Relaxed structures from a DFT study of P on Si's site at the C core of the basal 90° Shockley partial in SiC (P63mc)

They can include metastable forms and reference structures, such as a clean host or a free molecule. Learned potentials proposed many of the starting structures, and made any amorphous part.

The defect in the dipole's cell (C448PSi447, charge +1), relaxed in r2SCAN:
896
Lattice="19.5304 -20.1947 -1.4829 17.7455 20.1947 1.5496 0 0 12.3107" pbc="T T T"
C 7.014 -2.979 -0.083
Si 5.332 -2.253 -0.104
C 19.104 -17.97 -0.037
Si 20.901 -17.345 -0.037
C 20.984 -15.451 -0.012
C 15.689 -15.424 -0.016
Si 17.462 -14.802 -0.01
Si 22.775 -14.826 -0.005
C 17.499 -12.907 0.012
C 22.814 -12.921 0.022
Si 15.736 -12.277 0.014
Si 21.041 -12.286 0.02
Si 26.388 -12.314 0.045
C 10.428 -10.415 0.024
C 15.735 -10.395 0.033
C 21.051 -10.39 0.04
Si 13.963 -9.782 0.034
Si 19.272 -9.76 0.041
Si 24.618 -9.747 0.049
C 8.648 -7.949 0.006
Si 10.419 -7.36 0.038
C 31.813 -5.317 0.026
Si 6.933 -4.853 -0.032
Si 28.179 -4.575 0.036
C 33.737 -2.812 -0.009
C 28.168 -2.601 0.001
Si 31.968 -2.15 -0.024
C 26.398 -10.397 0.052
C 13.94 -7.899 0.053
C 19.248 -7.862 0.061
C 24.614 -7.83 0.065
C 29.973 -7.826 0.051
Si 15.695 -7.26 0.06
Si 21.022 -7.231 0.067
Si 26.399 -7.177 0.066
C 10.413 -5.504 0.061
C 15.639 -5.366 0.084
C 20.965 -5.338 0.088
C 26.382 -5.256 0.081
Si 12.139 -4.837 0.079
Si 17.392 -4.728 0.09
Si 22.737 -4.693 0.096
C 12.103 -2.914 0.08
C 17.262 -2.834 0.108
C 22.618 -2.799 0.126
Si 10.308 -2.399 0.146
Si 15.48 -2.206 0.14
Si 20.793 -2.186 0.12
Si 26.225 -2.075 0.133
C 20.576 -0.303 0.14
Si 18.774 0.326 0.131
C 15.26 -0.332 0.155
Si 13.441 0.27 0.21
Si 24.048 0.37 0.196
C 25.841 -0.22 0.301
C 9.898 -0.573 0.452
C 8.312 -0.559 1.097
C 29.621 -0.195 1.302
C 4.44 -2.875 1.447
Si 7.894 -2.392 1.44
Si 2.714 -2.214 1.449
C 2.933 -0.318 1.409
Si 4.758 0.294 1.364
Si 31.412 0.385 1.423
C 4.939 2.184 1.428
Si 6.775 2.77 1.438
Si 18.245 -17.333 1.504
C 23.657 -15.471 1.53
C 18.328 -15.441 1.525
Si 14.833 -14.777 1.527
Si 20.11 -14.812 1.53
C 14.857 -12.893 1.549
Si 7.766 -7.351 1.539
C 7.782 -5.493 1.521
C 30.999 -2.759 1.528
Si 34.67 -2.186 1.523
Si 29.209 -2.051 1.499
C 34.881 -0.292 1.486
Si 36.684 0.333 1.498
C 31.587 2.275 1.496
Si 33.36 2.881 1.51
Si 28.166 3.02 1.525
C 6.82 4.676 1.493
C 28.179 4.869 1.54
Si 29.948 5.45 1.538
Si 10.429 10.438 1.543
C 15.8 12.309 1.529
C 21.1 12.283 1.533
Si 17.585 12.931 1.527
Si 22.871 12.886 1.535
Si 12.242 12.974 1.528
C 17.645 14.824 1.504
C 22.909 14.764 1.511
Si 14.099 15.485 1.502
Si 19.435 15.452 1.5
C 19.557 17.349 1.468
Si 17.812 17.995 1.468
C 20.15 -12.912 1.554
C 25.488 -12.945 1.577
Si 13.091 -12.273 1.551
Si 18.382 -12.283 1.555
Si 23.711 -12.294 1.567
C 13.087 -10.404 1.568
C 18.387 -10.392 1.575
C 23.724 -10.389 1.583
Si 11.312 -9.808 1.566
Si 16.613 -9.765 1.576
Si 21.941 -9.754 1.583
Si 27.291 -9.747 1.594
C 11.301 -7.943 1.577
C 16.585 -7.871 1.596
C 21.926 -7.85 1.602
C 27.295 -7.819 1.601
Si 13.051 -7.3 1.593
Si 18.351 -7.243 1.602
Si 23.706 -7.209 1.607
Si 29.079 -7.17 1.589
C 13.016 -5.417 1.617
C 18.29 -5.353 1.624
C 23.663 -5.31 1.628
C 29.092 -5.236 1.576
Si 9.542 -4.921 1.604
Si 14.752 -4.753 1.632
Si 20.053 -4.713 1.631
Si 30.924 -4.66 1.562
Si 25.445 -4.645 1.631
C 10.509 2.082 1.649
C 21.249 2.23 1.647
C 26.43 2.39 1.639
Si 12.302 2.765 1.647
Si 17.703 2.839 1.641
Si 22.988 2.877 1.646
C 12.238 4.666 1.602
C 17.615 4.726 1.612
C 22.921 4.761 1.611
Si 8.625 5.287 1.56
Si 14.021 5.331 1.604
Si 19.38 5.366 1.608
Si 24.664 5.431 1.596
C 8.636 7.218 1.554
C 13.992 7.237 1.579
C 19.339 7.258 1.583
C 24.643 7.302 1.578
C 29.954 7.321 1.559
Si 12.204 7.864 1.569
Si 17.559 7.879 1.579
Si 22.869 7.894 1.579
Si 28.18 7.92 1.563
C 12.206 9.776 1.55
C 17.551 9.77 1.557
C 22.857 9.767 1.563
Si 15.776 10.407 1.551
Si 21.089 10.397 1.556
Si 26.397 10.379 1.566
C 9.574 -3.087 1.659
C 14.649 -2.857 1.663
C 19.927 -2.82 1.654
C 25.349 -2.746 1.669
Si 12.878 -2.249 1.689
Si 18.122 -2.2 1.656
Si 23.486 -2.156 1.669
C 17.92 -0.316 1.67
C 23.218 -0.278 1.721
Si 16.113 0.314 1.688
Si 21.42 0.339 1.683
C 15.938 2.201 1.65
C 12.578 -0.379 1.763
Si 10.701 0.189 1.895
Si 26.624 0.544 1.883
Si 7.49 0.21 2.749
Si 28.833 0.548 2.805
C 5.623 -0.36 2.873
C 19.104 -17.97 3.041
Si 20.901 -17.345 3.041
Si 6.935 -4.854 3.046
C 7.02 -2.979 2.992
Si 5.337 -2.254 2.973
C 32.238 -0.263 2.976
Si 2.074 0.321 2.957
Si 34.037 0.349 3.02
C 7.685 2.105 2.967
C 2.241 2.213 2.98
C 34.206 2.239 3.046
C 29.009 2.395 3.041
Si 4.054 2.827 2.975
Si 30.768 2.943 3.043
Si 5.929 5.334 3.034
C 14.977 14.84 3.044
C 20.29 14.807 3.044
Si 22.07 15.422 3.041
Si 16.779 15.465 3.039
C 16.897 17.363 3.013
C 20.984 -15.451 3.065
C 15.689 -15.424 3.062
Si 17.462 -14.802 3.068
Si 22.775 -14.826 3.073
C 17.499 -12.907 3.09
C 22.814 -12.921 3.099
Si 15.736 -12.276 3.091
Si 21.041 -12.286 3.098
Si 26.388 -12.313 3.123
C 10.428 -10.414 3.102
C 15.735 -10.394 3.11
C 21.051 -10.39 3.118
C 26.398 -10.396 3.129
Si 13.962 -9.779 3.111
Si 19.272 -9.76 3.118
Si 24.618 -9.747 3.127
C 8.648 -7.951 3.083
C 13.939 -7.896 3.129
C 19.248 -7.862 3.138
C 24.614 -7.83 3.143
C 29.973 -7.826 3.129
Si 10.418 -7.36 3.117
Si 15.695 -7.259 3.139
Si 21.021 -7.23 3.144
Si 26.399 -7.177 3.144
C 10.412 -5.508 3.14
C 31.813 -5.318 3.104
Si 28.179 -4.575 3.114
C 33.737 -2.812 3.068
C 28.168 -2.602 3.079
Si 31.968 -2.15 3.053
Si 9.541 2.695 3.14
C 9.528 4.625 3.118
C 14.936 4.709 3.149
C 25.545 4.832 3.136
C 30.812 4.817 3.071
Si 11.32 5.296 3.132
Si 16.711 5.354 3.146
Si 22.031 5.382 3.146
Si 27.301 5.466 3.09
C 11.311 7.217 3.11
C 16.671 7.251 3.121
C 21.996 7.268 3.122
C 27.295 7.327 3.1
Si 9.53 7.866 3.094
Si 14.885 7.873 3.115
Si 20.22 7.883 3.119
Si 25.52 7.912 3.113
C 9.537 9.788 3.083
C 14.882 9.771 3.093
C 20.208 9.767 3.098
C 25.511 9.774 3.106
Si 13.105 10.416 3.087
Si 18.438 10.403 3.092
Si 23.737 10.385 3.099
C 13.127 12.328 3.069
C 18.458 12.299 3.069
C 23.74 12.26 3.079
Si 14.92 12.944 3.065
Si 20.234 12.918 3.068
C 15.642 -5.373 3.163
C 20.965 -5.338 3.166
C 26.382 -5.256 3.159
Si 12.136 -4.822 3.164
Si 17.392 -4.727 3.169
Si 22.736 -4.692 3.173
C 12.084 -2.935 3.202
C 17.274 -2.834 3.193
C 22.617 -2.799 3.203
Si 10.321 -2.405 3.235
Si 15.484 -2.216 3.208
Si 20.791 -2.186 3.197
Si 26.225 -2.075 3.21
C 15.255 -0.334 3.231
C 20.575 -0.304 3.217
Si 18.772 0.324 3.208
C 13.245 2.168 3.198
C 18.605 2.215 3.184
C 23.867 2.26 3.191
Si 15.02 2.821 3.184
Si 20.358 2.852 3.181
Si 25.57 2.97 3.175
C 20.276 4.737 3.151
Si 13.431 0.281 3.279
Si 24.048 0.369 3.274
C 25.841 -0.22 3.379
C 9.899 -0.574 3.528
C 8.312 -0.558 4.177
C 29.621 -0.195 4.379
Si 4.76 0.293 4.441
C 4.443 -2.875 4.524
Si 7.892 -2.39 4.52
Si 2.716 -2.214 4.527
C 2.934 -0.318 4.487
Si 31.412 0.385 4.501
C 4.939 2.184 4.505
Si 6.776 2.769 4.515
C 19.557 17.349 4.546
Si 17.812 17.995 4.546
C 18.009 19.891 4.519
Si 18.245 -17.333 4.582
C 23.657 -15.471 4.608
C 18.328 -15.441 4.603
Si 14.833 -14.777 4.604
Si 20.11 -14.812 4.608
C 14.857 -12.892 4.627
C 20.15 -12.912 4.632
Si 13.091 -12.272 4.628
Si 18.382 -12.283 4.633
Si 23.711 -12.294 4.644
C 13.087 -10.403 4.646
Si 11.312 -9.808 4.644
Si 7.766 -7.352 4.616
C 7.781 -5.494 4.599
Si 30.924 -4.66 4.64
C 30.999 -2.759 4.606
Si 34.67 -2.186 4.601
Si 29.209 -2.051 4.577
C 34.881 -0.292 4.564
Si 36.684 0.333 4.576
C 31.587 2.275 4.574
Si 33.36 2.881 4.587
Si 28.167 3.02 4.602
C 6.82 4.676 4.571
C 28.179 4.869 4.618
Si 8.626 5.288 4.638
Si 29.948 5.45 4.616
C 8.636 7.219 4.632
C 29.954 7.321 4.636
Si 12.204 7.864 4.647
Si 28.18 7.92 4.64
C 12.206 9.777 4.628
C 17.551 9.77 4.635
C 22.857 9.767 4.64
Si 10.429 10.438 4.621
Si 15.776 10.407 4.628
Si 21.089 10.397 4.634
Si 26.396 10.379 4.644
C 15.8 12.309 4.607
C 21.101 12.284 4.611
Si 17.585 12.931 4.604
Si 22.871 12.886 4.613
Si 12.242 12.974 4.605
C 17.646 14.824 4.582
C 22.91 14.764 4.588
Si 14.099 15.485 4.579
Si 19.435 15.452 4.577
C 25.488 -12.945 4.654
C 18.387 -10.392 4.653
C 23.724 -10.389 4.661
Si 16.613 -9.765 4.654
Si 21.941 -9.754 4.661
Si 27.291 -9.747 4.672
C 11.301 -7.944 4.655
C 16.586 -7.873 4.674
C 21.926 -7.849 4.68
C 27.295 -7.819 4.679
Si 13.052 -7.299 4.671
Si 18.351 -7.243 4.681
Si 23.706 -7.209 4.685
Si 29.079 -7.17 4.667
C 13.017 -5.422 4.698
C 18.292 -5.354 4.704
C 23.663 -5.31 4.706
C 29.092 -5.236 4.654
Si 9.541 -4.919 4.681
Si 14.751 -4.753 4.708
Si 20.053 -4.713 4.71
Si 25.444 -4.645 4.709
C 9.563 -3.087 4.745
C 14.65 -2.859 4.74
C 19.931 -2.82 4.734
C 25.348 -2.746 4.746
Si 18.127 -2.2 4.734
Si 23.485 -2.157 4.747
C 17.919 -0.316 4.748
C 10.51 2.084 4.726
C 15.938 2.202 4.728
C 21.249 2.229 4.724
C 26.43 2.39 4.716
Si 12.303 2.771 4.725
Si 17.703 2.839 4.718
Si 22.988 2.877 4.724
C 12.238 4.671 4.682
C 17.615 4.726 4.689
C 22.921 4.761 4.689
Si 14.021 5.333 4.681
Si 19.381 5.366 4.685
Si 24.664 5.431 4.674
C 13.992 7.238 4.656
C 19.34 7.258 4.661
C 24.643 7.301 4.655
Si 17.559 7.88 4.656
Si 22.869 7.894 4.657
Si 12.87 -2.259 4.761
C 12.577 -0.379 4.841
C 23.218 -0.279 4.799
Si 16.11 0.312 4.76
Si 21.42 0.339 4.76
Si 10.703 0.189 4.968
Si 26.624 0.544 4.961
Si 7.491 0.209 5.825
Si 28.833 0.548 5.883
C 5.623 -0.36 5.952
Si 2.074 0.321 6.034
C 7.686 2.105 6.045
C 19.104 -17.97 6.118
Si 20.901 -17.345 6.118
C 20.984 -15.451 6.143
C 15.689 -15.424 6.139
Si 17.462 -14.802 6.145
Si 6.935 -4.853 6.123
C 7.019 -2.979 6.074
C 33.737 -2.812 6.146
Si 5.336 -2.253 6.052
Si 31.968 -2.15 6.131
C 32.238 -0.263 6.053
Si 34.037 0.349 6.098
C 2.242 2.213 6.058
C 34.206 2.239 6.124
C 29.009 2.395 6.119
Si 4.054 2.827 6.053
Si 30.768 2.943 6.121
C 30.812 4.817 6.149
Si 5.929 5.334 6.111
C 13.127 12.328 6.147
C 18.458 12.299 6.147
Si 14.92 12.944 6.143
Si 20.234 12.918 6.145
C 14.977 14.84 6.122
C 20.291 14.808 6.121
Si 22.071 15.422 6.118
Si 16.779 15.465 6.117
C 16.897 17.363 6.09
Si 22.775 -14.826 6.15
C 17.499 -12.907 6.168
C 22.814 -12.921 6.177
Si 15.736 -12.276 6.169
Si 21.041 -12.286 6.175
Si 26.388 -12.313 6.201
C 10.428 -10.414 6.18
C 15.735 -10.394 6.189
C 21.051 -10.39 6.195
C 26.398 -10.396 6.207
Si 13.962 -9.779 6.189
Si 19.272 -9.76 6.196
Si 24.618 -9.747 6.204
C 8.648 -7.951 6.161
C 13.939 -7.896 6.208
C 19.248 -7.862 6.217
C 24.614 -7.83 6.22
C 29.973 -7.826 6.207
Si 10.418 -7.359 6.193
Si 15.695 -7.259 6.216
Si 21.021 -7.23 6.222
Si 26.399 -7.177 6.222
C 10.412 -5.507 6.218
C 15.642 -5.373 6.242
C 20.965 -5.338 6.244
C 26.382 -5.256 6.236
C 31.813 -5.317 6.182
Si 12.136 -4.821 6.24
Si 17.392 -4.727 6.247
Si 28.179 -4.575 6.191
C 28.168 -2.602 6.156
Si 9.541 2.695 6.215
C 9.528 4.625 6.196
C 14.936 4.709 6.227
C 20.276 4.737 6.229
C 25.546 4.832 6.214
Si 11.32 5.296 6.211
Si 16.711 5.354 6.223
Si 22.031 5.382 6.223
Si 27.301 5.466 6.168
C 11.311 7.218 6.188
C 16.671 7.251 6.198
C 21.996 7.268 6.2
C 27.295 7.327 6.177
Si 9.53 7.866 6.172
Si 14.885 7.873 6.192
Si 20.22 7.884 6.197
Si 25.52 7.912 6.19
C 9.536 9.788 6.161
C 14.882 9.771 6.171
C 20.208 9.767 6.176
C 25.511 9.774 6.184
Si 13.105 10.416 6.164
Si 18.438 10.403 6.17
Si 23.737 10.385 6.176
C 23.74 12.26 6.157
Si 22.736 -4.692 6.251
C 12.084 -2.934 6.299
C 17.274 -2.834 6.272
C 22.617 -2.799 6.282
Si 10.322 -2.404 6.311
Si 15.484 -2.216 6.277
Si 20.791 -2.186 6.277
Si 26.225 -2.075 6.288
C 15.256 -0.333 6.308
C 20.575 -0.303 6.295
Si 13.431 0.282 6.349
Si 18.773 0.324 6.285
C 13.246 2.169 6.277
C 18.605 2.215 6.262
C 23.867 2.26 6.269
Si 15.021 2.821 6.261
Si 20.359 2.852 6.258
Si 25.57 2.97 6.253
Si 24.048 0.369 6.352
C 25.841 -0.22 6.457
C 9.9 -0.573 6.606
C 8.313 -0.557 7.255
C 29.621 -0.195 7.457
Si 4.759 0.294 7.518
C 4.44 -2.875 7.602
Si 7.895 -2.389 7.6
Si 2.714 -2.214 7.604
C 2.934 -0.318 7.565
C 34.881 -0.292 7.642
Si 31.412 0.385 7.578
C 4.939 2.184 7.583
Si 6.776 2.77 7.592
C 6.82 4.676 7.649
C 19.558 17.349 7.623
Si 17.812 17.995 7.623
C 18.009 19.891 7.596
Si 18.245 -17.333 7.66
C 23.657 -15.471 7.685
C 18.328 -15.441 7.681
Si 14.833 -14.777 7.682
Si 20.11 -14.812 7.686
C 14.857 -12.893 7.704
C 20.15 -12.912 7.71
C 25.488 -12.945 7.732
Si 13.091 -12.273 7.706
Si 18.382 -12.283 7.71
Si 23.711 -12.294 7.722
C 13.087 -10.404 7.723
C 18.387 -10.392 7.731
C 23.724 -10.389 7.739
Si 11.312 -9.808 7.721
Si 16.613 -9.765 7.732
Si 21.941 -9.754 7.739
Si 27.291 -9.747 7.749
C 11.301 -7.943 7.733
Si 7.766 -7.351 7.693
Si 13.052 -7.3 7.749
Si 29.079 -7.17 7.745
C 7.782 -5.492 7.677
C 29.092 -5.236 7.732
Si 30.924 -4.66 7.718
C 30.999 -2.759 7.683
Si 34.67 -2.186 7.678
Si 29.209 -2.051 7.655
Si 36.684 0.333 7.653
C 31.587 2.275 7.652
Si 33.36 2.881 7.665
Si 28.166 3.02 7.68
C 28.179 4.869 7.696
Si 8.625 5.288 7.716
Si 29.948 5.45 7.693
C 8.636 7.218 7.71
C 13.992 7.238 7.734
C 19.34 7.258 7.739
C 24.643 7.302 7.733
C 29.954 7.321 7.714
Si 12.204 7.864 7.725
Si 17.559 7.88 7.734
Si 22.869 7.894 7.735
Si 28.18 7.92 7.718
C 12.206 9.777 7.706
C 17.551 9.77 7.712
C 22.857 9.767 7.718
Si 10.429 10.439 7.699
Si 15.776 10.407 7.706
Si 21.089 10.397 7.711
Si 26.396 10.379 7.721
C 15.8 12.309 7.685
C 21.101 12.284 7.689
Si 17.585 12.931 7.682
Si 22.871 12.887 7.69
Si 12.242 12.975 7.683
C 17.646 14.824 7.66
C 22.911 14.764 7.666
Si 14.099 15.485 7.657
Si 19.435 15.452 7.655
C 16.586 -7.871 7.753
C 21.926 -7.85 7.758
C 27.295 -7.819 7.757
Si 18.351 -7.243 7.759
Si 23.706 -7.209 7.763
C 13.017 -5.417 7.779
C 18.29 -5.353 7.783
C 23.663 -5.31 7.783
Si 9.543 -4.919 7.757
Si 14.753 -4.752 7.783
Si 20.053 -4.714 7.788
Si 25.445 -4.645 7.786
C 9.574 -3.085 7.829
C 14.649 -2.857 7.818
C 19.927 -2.82 7.815
C 25.349 -2.746 7.824
Si 12.878 -2.249 7.834
Si 18.122 -2.2 7.813
Si 23.486 -2.156 7.825
C 17.92 -0.316 7.826
Si 16.114 0.314 7.833
Si 21.42 0.339 7.838
C 10.51 2.084 7.804
C 15.938 2.202 7.806
C 21.249 2.23 7.802
C 26.43 2.39 7.794
Si 12.303 2.768 7.803
Si 17.704 2.84 7.796
Si 22.988 2.877 7.801
C 12.238 4.668 7.761
C 17.615 4.726 7.767
C 22.921 4.761 7.766
Si 14.021 5.332 7.759
Si 19.381 5.366 7.763
Si 24.664 5.431 7.752
C 12.578 -0.379 7.919
C 23.218 -0.278 7.877
Si 10.703 0.191 8.043
Si 26.624 0.544 8.038
Si 7.489 0.211 8.902
C 5.622 -0.359 9.029
Si 28.833 0.548 8.961
C 7.015 -2.978 9.148
Si 5.333 -2.253 9.128
C 32.238 -0.263 9.131
Si 2.073 0.321 9.112
C 7.685 2.105 9.122
C 2.241 2.213 9.135
Si 4.054 2.827 9.13
C 19.104 -17.97 9.196
Si 20.901 -17.345 9.196
C 20.984 -15.451 9.221
C 15.689 -15.424 9.217
Si 17.462 -14.802 9.223
Si 22.775 -14.826 9.228
C 17.499 -12.907 9.245
Si 15.736 -12.277 9.246
C 8.649 -7.949 9.239
Si 6.933 -4.853 9.2
C 33.737 -2.812 9.224
C 28.168 -2.601 9.234
Si 31.968 -2.15 9.209
Si 34.037 0.349 9.175
C 34.206 2.239 9.201
C 29.009 2.395 9.197
Si 30.768 2.943 9.199
C 30.812 4.817 9.226
Si 5.929 5.334 9.189
Si 27.301 5.466 9.246
Si 9.53 7.866 9.25
C 9.537 9.788 9.238
C 14.882 9.771 9.248
Si 13.105 10.416 9.242
Si 18.438 10.403 9.247
C 13.127 12.328 9.225
C 18.458 12.299 9.225
C 23.74 12.26 9.235
Si 14.92 12.944 9.22
Si 20.234 12.918 9.223
C 14.977 14.84 9.199
C 20.291 14.807 9.199
Si 22.07 15.422 9.196
Si 16.779 15.465 9.195
C 16.897 17.363 9.168
C 22.814 -12.921 9.255
Si 21.041 -12.286 9.253
Si 26.388 -12.314 9.278
C 10.428 -10.415 9.257
C 15.735 -10.395 9.266
C 21.051 -10.39 9.273
C 26.398 -10.397 9.285
Si 13.963 -9.782 9.266
Si 19.272 -9.76 9.274
Si 24.618 -9.747 9.282
C 13.94 -7.899 9.284
C 19.248 -7.862 9.294
C 24.614 -7.83 9.298
C 29.973 -7.826 9.284
Si 10.419 -7.359 9.271
Si 15.695 -7.26 9.295
Si 21.022 -7.231 9.3
Si 26.399 -7.177 9.299
C 10.414 -5.502 9.297
C 15.639 -5.367 9.322
C 20.965 -5.338 9.322
C 26.382 -5.256 9.314
C 31.813 -5.317 9.259
Si 12.141 -4.835 9.325
Si 17.392 -4.728 9.327
Si 22.737 -4.693 9.329
Si 28.179 -4.575 9.269
Si 15.48 -2.206 9.345
C 18.606 2.215 9.339
C 23.867 2.26 9.347
Si 9.541 2.693 9.292
Si 15.023 2.818 9.34
Si 20.359 2.853 9.336
Si 25.571 2.97 9.331
C 9.528 4.623 9.275
C 14.934 4.706 9.304
C 20.276 4.738 9.307
C 25.546 4.832 9.291
Si 11.32 5.296 9.288
Si 16.71 5.353 9.3
Si 22.032 5.382 9.301
C 11.31 7.218 9.266
C 16.671 7.25 9.276
C 21.996 7.268 9.277
C 27.295 7.327 9.255
Si 14.885 7.873 9.27
Si 20.22 7.884 9.274
Si 25.52 7.912 9.268
C 20.208 9.767 9.254
C 25.511 9.774 9.262
Si 23.737 10.386 9.254
C 12.104 -2.911 9.42
C 17.262 -2.834 9.358
C 22.618 -2.799 9.359
Si 10.308 -2.399 9.397
Si 20.793 -2.186 9.354
Si 26.225 -2.075 9.366
C 15.261 -0.332 9.384
C 20.576 -0.303 9.373
Si 13.445 0.275 9.415
Si 18.774 0.325 9.362
Si 24.048 0.37 9.429
C 13.245 2.158 9.361
C 25.841 -0.22 9.534
C 9.899 -0.574 9.682
C 8.31 -0.556 10.333
C 29.621 -0.195 10.535
C 2.933 -0.318 10.642
Si 4.758 0.294 10.596
Si 18.245 -17.333 10.737
C 4.44 -2.875 10.679
Si 7.883 -2.389 10.675
Si 2.714 -2.214 10.682
Si 29.209 -2.051 10.732
C 34.881 -0.292 10.719
Si 36.684 0.333 10.731
Si 31.412 0.385 10.656
C 4.939 2.184 10.661
C 31.587 2.275 10.729
Si 6.775 2.77 10.67
Si 33.36 2.881 10.743
C 6.82 4.676 10.726
C 17.645 14.824 10.737
C 22.91 14.764 10.744
Si 14.099 15.485 10.735
Si 19.435 15.452 10.732
C 19.557 17.349 10.701
Si 17.812 17.995 10.701
C 18.009 19.891 10.674
C 23.657 -15.471 10.763
C 18.328 -15.441 10.758
Si 14.833 -14.777 10.76
Si 20.11 -14.812 10.763
C 14.857 -12.893 10.782
C 20.15 -12.912 10.787
C 25.488 -12.945 10.809
Si 13.091 -12.273 10.784
Si 18.382 -12.283 10.788
Si 23.711 -12.294 10.8
C 13.087 -10.404 10.801
C 18.387 -10.393 10.808
C 23.724 -10.389 10.816
Si 11.312 -9.81 10.799
Si 16.613 -9.766 10.809
Si 21.942 -9.754 10.816
Si 27.291 -9.747 10.827
C 11.301 -7.945 10.81
C 16.586 -7.872 10.83
C 21.926 -7.85 10.835
C 27.295 -7.819 10.834
Si 7.765 -7.352 10.771
Si 13.053 -7.312 10.826
Si 18.352 -7.244 10.836
Si 23.706 -7.209 10.84
Si 29.079 -7.17 10.822
C 7.78 -5.494 10.754
C 29.092 -5.236 10.809
Si 9.537 -4.92 10.836
Si 30.924 -4.66 10.795
C 30.999 -2.759 10.761
Si 34.67 -2.186 10.756
Si 28.166 3.02 10.758
C 12.237 4.667 10.837
C 17.615 4.725 10.845
C 22.921 4.761 10.844
C 28.179 4.869 10.773
Si 8.625 5.288 10.794
Si 14.021 5.331 10.837
Si 19.381 5.366 10.841
Si 24.664 5.431 10.829
Si 29.948 5.45 10.771
C 8.636 7.218 10.788
C 13.991 7.237 10.812
C 19.339 7.258 10.817
C 24.643 7.302 10.811
C 29.954 7.321 10.792
Si 12.204 7.864 10.803
Si 17.559 7.879 10.812
Si 22.869 7.894 10.812
Si 28.18 7.92 10.795
C 12.206 9.776 10.783
C 17.551 9.77 10.79
C 22.857 9.767 10.796
Si 10.429 10.439 10.776
Si 15.776 10.407 10.784
Si 21.089 10.397 10.789
Si 26.397 10.38 10.799
C 15.8 12.309 10.763
C 21.1 12.284 10.767
Si 17.585 12.931 10.76
Si 22.871 12.887 10.768
Si 12.242 12.975 10.761
C 13.017 -5.431 10.853
C 18.292 -5.354 10.859
C 23.663 -5.31 10.861
Si 14.743 -4.766 10.863
Si 20.054 -4.714 10.865
Si 25.445 -4.645 10.864
C 9.556 -3.087 10.899
C 14.59 -2.834 10.897
C 19.929 -2.82 10.889
C 25.349 -2.746 10.902
P 12.864 -2.264 10.917
Si 18.126 -2.197 10.89
Si 23.486 -2.156 10.903
C 17.921 -0.315 10.904
Si 16.116 0.314 10.916
Si 21.42 0.34 10.916
C 10.515 2.075 10.884
C 15.94 2.2 10.883
C 21.249 2.23 10.88
C 26.43 2.39 10.872
Si 12.303 2.769 10.88
Si 17.705 2.84 10.874
Si 22.988 2.877 10.879
C 12.604 -0.444 10.993
C 23.218 -0.278 10.954
Si 10.681 0.181 11.13
Si 26.624 0.544 11.116
Si 7.486 0.21 11.982
Si 28.833 0.548 12.038
C 5.621 -0.36 12.107
C 32.238 -0.263 12.209
Si 2.073 0.321 12.19
C 7.685 2.105 12.2
C 2.241 2.213 12.213
Si 4.054 2.827 12.208
C 16.897 17.363 12.246
Si 34.037 0.349 12.253
C 34.206 2.239 12.279
C 29.008 2.395 12.274
Si 30.767 2.943 12.276
C 30.812 4.817 12.304
Si 5.929 5.334 12.266
Si 27.301 5.466 12.323
C 11.31 7.217 12.343
C 27.295 7.327 12.333
Si 9.53 7.866 12.327
Si 14.885 7.872 12.348
Si 25.52 7.912 12.346
C 9.537 9.788 12.316
C 14.882 9.771 12.326
C 20.208 9.767 12.331
C 25.511 9.775 12.339
Si 13.105 10.416 12.32
Si 18.438 10.403 12.325
Si 23.737 10.385 12.332
C 13.127 12.328 12.302
C 18.458 12.299 12.302
C 23.74 12.26 12.312
Si 14.92 12.944 12.298
Si 20.234 12.918 12.301
C 14.977 14.84 12.277
C 20.29 14.807 12.277
Si 22.07 15.422 12.273
Si 16.779 15.465 12.272
C 13.242 2.152 12.424
C 18.606 2.215 12.417
C 23.867 2.26 12.424
Si 9.542 2.693 12.374
Si 15.021 2.816 12.415
Si 20.359 2.853 12.414
Si 25.571 2.97 12.408
C 9.528 4.623 12.35
C 14.933 4.704 12.382
C 20.276 4.738 12.384
C 25.546 4.832 12.369
Si 11.32 5.296 12.366
Si 16.71 5.352 12.379
Si 22.032 5.382 12.379
C 16.67 7.25 12.354
C 21.996 7.268 12.355
Si 20.22 7.884 12.352
C 18.009 19.891 13.752
